First-principles data

- Sn4ZnTe5 in R-3m: PET-OMat-S (machine-learned potential) formation enthalpy -0.27 eV/atom
- SrFe7O12 in Im-3, #204: DFT-PBEsol density of states within about 0.4 eV of the Fermi energy 0.849 states/eV per atom, spin polarisation near the Fermi level -76.06 %, largest single-site spin moment (m_max) 2.652 μB